When RbNa2Nb3O9 [Amm2] is calculated with r2SCAN+rVV10, the ΔHf is -2.75 eV/atom. When C₂NaO₆Y [#26] is calculated with DFT-r2SCAN, the ΔHf is -2.27 eV/atom. We ran r2SCAN+rVV10 on ClO₄Ta [#9] and found that its ΔHf is -1.65 eV/atom. We ran DFT-r2SCAN on C₄MoSc₂Ta [#166] and found that its ΔHf is -0.64 eV/atom. When Cl₄K [#141] is calculated with r2SCAN+rVV10, the ΔHf is -0.95 eV/atom. We ran r2SCAN+rVV10 on Br₄SnTeTl₄ [#160] and found that its ΔHf is -0.78 eV/atom. We ran DFT-PBEsol on RbHTe [R3m] and found that its ΔHf is -0.50 eV/atom. We ran DFT-r2SCAN on Ca3Y5P4 [P4/mmm] and found that its ΔHf is -1.19 eV/atom. When B₂InO₆Y [#148] is calculated with r2SCAN+rVV10, the ΔHf is -2.86 eV/atom. We ran r2SCAN+rVV10 on Y3ThIrI5 [Cm] and found that its ΔHf is -1.30 eV/atom. We ran DFT-r2SCAN on BaGe₂Mg₄ [#136] and found that its ΔHf is -0.38 eV/atom. When LaMo₂Si₂Tc₂ [#65] is calculated with DFT-r2SCAN, the ΔHf is -0.39 eV/atom. When SrPoO3 [Pnma] is calculated with DFT-r2SCAN, the ΔHf is -1.95 eV/atom. We ran DFT-r2SCAN on O₆SbSiY [#149] and found that its ΔHf is -2.70 eV/atom. When GeNa₂O₆Te [#146] is calculated with DFT-HSE06, the ΔHf is -1.55 eV/atom. Measurements on O2Se (P42/mbc) find a formation enthalpy of -230 kJ/mol (298 K). We ran r2SCAN+rVV10 on O₂Se [#40] and found that its ΔHf is -0.75 eV/atom.